First-principles data

1. ZrAl2Er2Ba5O13 (P63/mmc, hexagonal): HSE (remark: 4f levels left out) computed electronic band gap 3.91 eV
2. TlRbF4 (Pbcm, orthorhombic): r2SCAN with spin–orbit coupling r2SCAN band gap with spin-orbit coupling 3.34 eV
3. Ru4TaTi3 (I4/mmm, tetragonal): r²SCAN average Bader charge of Ti 1.45 e, average Bader charge of Ta 1.18 e, average Bader charge of Ru -1.39 e
4. Zr2NiRuBi2 (I-42d): r²SCAN electron effective mass 0.73 m0